DFT results

TaNbAs2O10 (P4mm)
functional: GGA-PBE
Γ-point frequency of the computational cell's topmost phonon branch: 970.3 cm^-1
G_VRH: 53.23 GPa
Young's modulus (Voigt–Reuss–Hill average): 135.4 GPa

TiGe2O6 (C222)
functional: MACE-MPA-0 (machine-learned potential)
Γ-point frequency of the computational cell's topmost phonon branch: 913.5 cm^-1

c-BP
functional: GGA-PBE
Γ-point frequency of the computational cell's topmost phonon branch: 800.2 cm^-1

SrCaHfZrO6 (#82)
functional: MACE-MPA-0 (machine-learned potential)
Γ-point frequency of the computational cell's topmost phonon branch: 785.6 cm^-1

MgSnPb3Se3Te2 (#8)
functional: SevenNet-0 (machine-learned potential)
Γ-point frequency of the computational cell's topmost phonon branch: 207.2 cm^-1

Ti3SiO8 (#115)
functional: GGA-PBEsol
Γ-point frequency of the computational cell's topmost phonon branch: 1077 cm^-1
alloy formation enthalpy from the I-42d parent compounds SiO2 and TiO2: 6.672 meV/atom

InSe (Pnnm)
functional: PET-MAD-S 1.6+D3(BJ) (machine-learned potential)
Γ-point frequency of the computational cell's topmost phonon branch: 237.2 cm^-1

In2SbP (#115)
functional: GGA-PBE
Γ-point frequency of the computational cell's topmost phonon branch: 268.8 cm^-1
alloy formation enthalpy from the F-43m parent compounds InSb and InP: 51.02 meV/atom

zinc-blende InP (F-43m)
functional: MACE-MPA-0 (machine-learned potential)
Γ-point frequency of the computational cell's topmost phonon branch: 312.3 cm^-1

ScAl3N4 (#221)
functional: GGA-PBEsol
Γ-point frequency of the computational cell's topmost phonon branch: 701.0 cm^-1

SnPbS2 (#123)
functional: r²SCAN
Γ-point frequency of the computational cell's topmost phonon branch: 128.9 cm^-1

SnSi7 (#8)
functional: GGA-PBEsol
Γ-point frequency of the computational cell's topmost phonon branch: 486.4 cm^-1
enthalpy of mixing ΔH_mix with respect to pure P63/mmc silicon and P63/mmc tin: 74.26 meV/atom

Ge2BiSb3Se8 (Cm)
functional: PET-OMat-S (machine-learned potential)
Γ-point frequency of the computational cell's topmost phonon branch: 217.8 cm^-1

ZnCd3Te4 (#215)
functional: PBE+D3
remark: doubtful: the pseudopotential, basis or grid may have caused an error
Γ-point frequency of the computational cell's topmost phonon branch: 154.3 cm^-1

Sc3AlN4 (#221)
functional: GGA-PBEsol
Γ-point frequency of the computational cell's topmost phonon branch: 560.3 cm^-1
alloy formation enthalpy from the Fm-3m parent compounds ScN and AlN: 125.9 meV/atom

Hg2MgZn2S2Te3 (#6)
functional: SevenNet-l3i5+D3(BJ) (machine-learned potential)
Γ-point frequency of the computational cell's topmost phonon branch: 304.4 cm^-1
alloy formation enthalpy from the Cm parent compounds Hg2Zn3S2Te3 and Hg2Mg3S2Te3: -8.724 meV/atom